Simulation summary

[LAK on r²SCAN geometries] amorphous InGaZnO4 with a low mass density of 5.24 g cm⁻³, O atom (bonded to 2 In and 1 Ga at 1.87 to 2.13 Å), defect-free, quenched sample 7 (remark: such values missed their lab check; a learned potential made the glass): electric quadrupole coupling constant C_Q of the O-17 nucleus = 3.08 MHz